formula  symmetry  theory  result
Pb2TiZrO6  Fm-3m, #225  MACE-MPA-0 (machine-learned potential)  cell volume per atom 13.6 A^3/atom
Pb2HfTiO6  Fm-3m, #225  HSE  calculated E_gap 3.92 eV